DFT results

crystal  space group  case  theory  remark  calculated bandgap [eV]  experiment
Zn2SeTe  P-4m2, No. 115  -  HSE06@PBE  -  1.80  ZnSe0.5Te0.5 (alloy, F-43m): band gap = 2.3 eV
zinc-blende ZnO  -  -  HSE06@PBE  -  2.45  band gap = 3.27 eV (zinc blende)
Mg2SnSiN4  I-4, No. 82  (100) facet, 9.4 Å thick  GGA-PBEsol  doubtful: the gap is so narrow that the bands may be crossed or inverted  0.14  -
YInN2  P4/mmm, No. 123  (110) facet, 9.5 Å thick  r²SCAN  -  0.00  -